Simulation summary

| Crystal | Symmetry | System | Functional | E_vac − E_F [eV] |
|---|---|---|---|---|
| Hf2TiMoN2 | Amm2 | (010) surface, 3.7 Å film | PBEsol | 3.81 |
| RhPd4Zn5(101) slab | P4/mmm, #123 | slab thickness = 5.9 Å | r²SCAN | 4.29 |